Simulation summary

Crystal & Space group & Method & Result \\
\hline
K5OBrCl2 & Immm & HSE06 hybrid DFT & computed least direct gap 2.40 eV; computed band gap with spin-orbit coupling 2.40 eV \\
orthorhombic Bi$_{2}$Ga$_{2}$Zr$_{5}$ & Cmce, #64 & r2SCAN meta-GGA & nearest neighbours (Ga–Ga) 2.68 Å; nearest neighbours (Zr–Ga) 2.79 Å; nearest neighbours (Zr–Bi) 3.02 Å \\
LaYBi2 & R-3m & r²SCAN+rVV10 & states at the Fermi level per eV per atom of its element (La 5d) 0.13; states at the Fermi level per eV per atom of its element (La 4f) 0.030; states at the Fermi level per eV per atom of its element (Y 4d) 0.10; states at the Fermi level per eV per atom of its element (Bi 6s) 0.00; states at the Fermi level per eV per atom of its element (Bi 6p) 0.077 \\
orthorhombic Nb$_{2}$B$_{3}$ & Cmcm, #63 & r2SCAN meta-GGA & states at the Fermi level 0.27 per eV per atom \\
Pd2ScF8 & C2/m & r2SCAN meta-GGA & elastic constant (C11) 124 GPa; elastic constant (C12) 33.1 GPa; elastic constant (C13) 25.8 GPa; elastic constant (C22) 158 GPa; elastic constant (C23) 20.4 GPa; elastic constant (C33) 76.1 GPa \\
hexagonal SnAuPdLa & P6$_{3}$mc, #186 & r2SCAN meta-GGA & reflectance (450 nm) 37 %; reflectance (550 nm) 42 %; reflectance (633 nm) 43 %; reflectance (650 nm) 43 % \\
YOsB4 & Pbam & r2SCAN meta-GGA & field gradient Vzz (Y) 3.60 ×10²¹ V/m²; field gradient's asymmetry (Y) 0.29 \\
tetragonal Zr$_{2}$Ba$_{3}$Se$_{7}$ & I4/mmm, #139 & r²SCAN+rVV10 & bulk modulus 57 GPa \\
tetragonal Al$_{2}$FeO$_{4}$ & I4$_{1}$/amd, #141 & HSE06 hybrid DFT & computed band gap 3.41 eV \\
Sc3Co2Ge3 & Cmcm & r2SCAN meta-GGA & reflectance (450 nm) 44 %; reflectance (550 nm) 44 %; reflectance (633 nm) 49 %; reflectance (650 nm) 50 % \\
NiAu2Zn2 & C2/m & r2SCAN meta-GGA & bulk modulus 147 GPa \\
Sc5Ir4Pt & P4/mmm & r2SCAN meta-GGA & interband ε2 (3 eV) 6.8; interband ε2 (5 eV) 18 \\